MnNbP$_2$ (space group Pnma, No. 62) / DFT-r2SCAN / g(E$_F$) 0.29 per eV per atom